Computed values

Crystal; Symmetry; Case; Method; Remark; Result
GeSi2N4; Pm; Sn substituting for Si (site 4 of 4), 1 in 8; r2SCAN meta-GGA; doubtful: it includes the strain energy of another functional's geometry; substitution energy E_sub 4.10 eV
orthorhombic ordered Ta0.5Nb0.5P; Pmm2, #25; -; GGA-PBEsol; -; DOS within ~0.4 eV of EF 0.242 states/eV per atom
monoclinic Ni2Co3Si10; C2/m, #12; -; r2SCAN meta-GGA; doubtful: it includes the strain energy of another functional's geometry; formation energy from the elements -0.43 eV atom⁻¹
tetragonal rutile SnO2; -; neutral vacancy on the Sn sublattice (V_Sn), 24 atoms/cell; GGA-PBEsol; -; "total spin moment ms of the cell 3.987 Bohr magnetons; highest spin magnetic moment among all atomic sites 0.607 Bohr magnetons"
monoclinic Ta2YLuO8; C2, #5; N dopant on an O site (N_O) (site 1 of 4), 6.25% N-doped; PBE0; -; "calculated HOMO-LUMO energy gap ΔEHL 3.070 eV; total spin moment ms of the cell 1 Bohr magnetons; highest spin magnetic moment among all atomic sites 0.602 Bohr magnetons"
cubic Al2CuO4; Fd-3m, #227; neutral vacancy on the Al sublattice (V_Al), 28 atoms/cell; GGA-PBEsol; -; spin polarisation near the Fermi level -59.52 %
(100)-oriented orthorhombic GeSc2SeTe3 surface; Imm2, #44; slab thickness = 8.7 Å; DFT-LDA; -; E_vac − E_VBM 5.04 eV
tetragonal AuSrSi3; I4mm, #107; Ag dopant on an Au site (Ag_Au), site fraction 1/5; GGA-PBEsol; -; "lattice constant a 4.384 Å; unit cell dimension c 9.923 Å; average of the 5 shortest interatomic distances from the doping site 2.529 Å; ΔV_atom/V_atom 0.241 %"
Pt2TiS2Se4; -; freestanding sheet; GGA-PBEsol; -; formation energy from the elements -0.62 eV atom⁻¹
Ga2MnS4; -; Bi dopant on a Mn site (Bi_Mn) in a sheet, site fraction 1/4; GGA-PBE; doubtful; E_vac − EF 5.40 eV
NaNbCl6; P21/c; sheet, 1 layer; PBE+D3(BJ); -; energy of cleavage 0.22 J/m²
tetragonal ordered Sc0.5In0.5N; P4/mmm, #123; -; HSE06 hybrid DFT; -; calculated smallest direct gap 1.931 eV